crystal; case; method; remark; result
carbon-doped Hf0.5Zr0.5O2 in the polar Pca2_1 phase, C on 3.12% of cation sites; stress-free, one quasi-random Zr16Hf15CO64 cell, lowest unconstrained path found for polarization reversal in 32 formula units; LDA; not checked against measurements; switching barrier 70.9 meV per formula unit
wurtzite AlN with Zn on 25% of the cation sites and V on 12.5% of the cation sites; stress-free, one quasi-random Al30Zn12V6N48 cell, uniform polarization reversal through the layered hexagonal structure; r2SCAN; not checked against measurements; "switching barrier 193.1 meV per formula unit; energy of the reversed state relative to the start, with the dopants left in place -4.2 meV per formula unit; spontaneous polarization (half the charge switched along c) 132.8 μC/cm²"